First-principles data

When the point defect Ga_Si (next to 4 Ge) in SnGe7Si2 [R3m, no. 160] (doped with 16.7% gallium) is calculated with DFT-PBEsol, the lattice parameter a is 4.028 Å, the length of lattice vector c is 49.86 Å, the average distance from the dopant site to its 4 nearest neighbors is 2.448 Å and the change in average atomic volume is 0.211 %.